Simulation summary

| Crystal | Symmetry | Theory | Remark | Result |
|---|---|---|---|---|
| BaMnO2 | I-42d, No. 122 | r²SCAN+U | - | formation energy -2.37 eV per atom |
| La3Ti2N5 | I4/mmm, No. 139 | r²SCAN | - | density 6.35 g/cm³; energy above competing phases 22 meV/atom; cohesive energy 6.18 eV/atom; states at Fermi level 0.39 per eV per atom |
| Ni2O(SO4)2·9H2O | P1, No. 1 | r²SCAN+rVV10 | - | density 2.41 g/cm³; energy above competing phases 49 meV/atom |
| HfV4O6 | C2 | r²SCAN+U | - | density 6.59 g/cm³; energy above competing phases 42 meV/atom |
| Cu2Ge2MoTe5 | P312, No. 149 | r²SCAN+rVV10 | - | net magnetic moment 0.00 μB per atom |
| Ca3ScAlSb4 | Cmc21, No. 36 | r²SCAN | without spin-orbit coupling | theoretical band gap 0.17 eV |
| CuCoVO4 | Imma, No. 74 | r²SCAN+U+rVV10 | - | formation energy -1.66 eV per atom |
| SrSiF6 | R-3m, No. 166 | r²SCAN | - | formation energy -3.81 eV per atom |
| YAuF6 | P422, No. 89 | r²SCAN | - | density 5.68 g/cm³; energy above competing phases 93 meV/atom; cohesive energy 4.34 eV/atom |
| NaLaRu3OsAs4 | P2 | r²SCAN | - | formation energy -0.57 eV per atom |
| dwornikite (NiSO4·H2O) | - | r²SCAN+rVV10 | the magnetic order is undecided | net magnetic moment 0.22 μB per atom |
| CaY4Zn5 | P4/mmm, No. 123 | r²SCAN | - | shear modulus 35 GPa; Young's modulus 88 GPa |